When HfRu3B (Pm-3m, #221) is calculated with DFT-PBEsol, the density of states within about 0.2 eV of the Fermi level is 0.572 states/eV per atom, the shear modulus (Hill average) is 156.6 GPa, the Young's modulus (Hill average) is 392.1 GPa, the elastic constant C11 is 520.6 GPa, the elastic constant C12 is 134.9 GPa and the elastic constant C44 is 136.2 GPa.